DFT results

When TlAg₃O₃ [P6₃/m] is calculated with DFT-r2SCAN, the magnetic moment is 0.00 μ_B/atom.